ZnAl2O4 (I41/amd, #141), tin on the aluminum site, 1 of 8 replaced by PBEsol (remark: doubtful) -> ΔE_sub 6.29 eV
Ni2AuSn (Fm-3m, #225), neutral gold vacancy, periodic cell with 32 atoms by PW91 -> DOS near EF (about ±0.4 eV) 0.593 states/eV per atom